Simulation summary

Task: estimate the DFT-r2SCAN result for Y3CoGa3Ge2 (P-62m).
Answer: K_0 88 GPa

Task: estimate the DFT-r2SCAN result for Fe3Zr2Si (P63/mmc).
Answer: K_0 146 GPa

Task: estimate the DFT-r2SCAN result for Pd2SrGeSi (P4/nmm).
Answer: K_0 101 GPa

Task: estimate the DFT-r2SCAN result for Pt4Co3W2 (C2/m).
Answer: K_0 265 GPa

Q: What does DFT-r2SCAN give for In3Ni2Mg4 (C2/m)?
A: The K_0 is 65 GPa.

Task: estimate the DFT-r2SCAN result for Al5CuPtBa (Imm2).
Answer: K_0 78 GPa

Q: What does r2SCAN+rVV10 give for InAgTeSe (Cc)?
A: The K_0 is 49 GPa.

Task: estimate the DFT-r2SCAN result for Ga2Zn6Ca (P4/mmm).
Answer: K_0 74 GPa

Q: What does DFT-r2SCAN give for La2NS (R-3m)?
A: The K_0 is 103 GPa.

Task: estimate the DFT-r2SCAN result for Co4NbTi5 (P4/mmm).
Answer: K_0 155 GPa

Task: estimate the DFT-r2SCAN result for Au2RuSc3 (P4/mmm).
Answer: K_0 127 GPa

Task: estimate the DFT-r2SCAN result for In2ZnRh (P63/mmc).
Answer: K_0 114 GPa

Q: What does r2SCAN+U give for NiIrO4 (P2/c)?
A: The K_0 is 170 GPa.

Task: estimate the DFT-r2SCAN result for ZnZr2 (I4/mcm).
Answer: K_0 105 GPa

Task: estimate the r2SCAN+rVV10 result for La3CaP4 (Pm-3m).
Answer: K_0 71 GPa

Q: What does DFT-r2SCAN give for GaY5Si2 (I4/mcm)?
A: The K_0 is 64 GPa.